Simulation summary

| formula | symmetry | system | functional | remark | rigid ΔW_sep per Re atom (doped minus pure crystal) [eV] | rigid-block cohesive strength estimated at the separation of maximum traction in r2SCAN [GPa] | relative change in cohesive strength vs. the pure crystal (estimated at the r2SCAN peak-stress separation) [%] |
|---|---|---|---|---|---|---|---|
| CoSi2 | Fm-3m | cleavage through a sheet of Re on Co sites in the (111) plane, fluorite-type structure, 2.05 Re per nm² or 1 per 4 primitive cells of the plane, neutral cell, cut between atomic planes 1.53 Å apart, with Si outermost on both sides | PBEsol on rescaled r2SCAN geometries | not checked against measurements | -0.42 | 28.0 | -3.9 |